First-principles data

## ML molybdenum ditelluride in contact with tantalum nitride (110)
r2SCAN+rVV10 with HSE06 band edges results
remark: this method failed a lab check: a barrier's change between two contacts, against spectra
electron barrier: 0.439 eV
hole barrier: 0.937 eV

## neodymium orthoborate (101)/strontium oxide (100) stack
r2SCAN+rVV10 results
work of separation: 1.19 J/m²
shortest distance across: 1.54 Å
interface dipole: 1.30 eV

## PtGeSe(100)/barium stannate (100) stack, fit 2
r2SCAN+rVV10 results
work of separation: 1.39 J/m²
shortest distance across: 1.86 Å
interface dipole: 0.290 eV

## lead(100)/copper(I) chloride (110) stack, fit 2
r2SCAN+rVV10 results
remark: this method failed a lab check: work of separation
work of separation: 0.407 J/m²

## Ti6Zn5In (space group Immm)
r²SCAN results
remark: the magnetic order is undecided
largest atomic moment: 0.81 μB
magnetisation: 0.36 T
size of the spin polarisation at Fermi level: 9 %
lead of parallel spins over the best other order: 1 meV per magnetic atom

## Fddd RuGa2(111) on Aea2 Si2CN4(100)
r2SCAN+rVV10 with HSE06 band edges results
valence offset (film less substrate): 2.31 eV
conduction offset (film less substrate): -2.86 eV

## CsCuO(110) on top of La2GeI2(0001)
r2SCAN+rVV10 with HSE06 band edges results
valence offset (film less substrate): 0.109 eV
conduction offset (film less substrate): 1.66 eV

## magnesium(10-10)/lead selenide (100) stack
r2SCAN+rVV10 results
remark: this method failed a lab check: work of separation
work of separation: 0.782 J/m²